Simulation summary

Calculations on ZrAlNb2C3 in Cm with DFT-r2SCAN yield a Zr–neighbour distance averaged over the 5 closest atoms of 2.316 Å and an Al–neighbour distance averaged over the 5 closest atoms of 2.192 Å.